{"compound": "aminated monoclinic HfO2(001) (3.8 bridging NH2/nm², 3.8 bridging OH/nm²) after adsorption of 1.9 HCl/nm²", "system": "periodic surface cell, 1.05 nm² in area", "method": "r²SCAN+rVV10", "remark": "a rebuilt layer, which a real surface needn't reach; the starting surface has a lower form", "vacuum level offset between the modified and unmodified surfaces (modified minus unmodified), referenced to the bulk-like region of the slab [eV]": -0.61}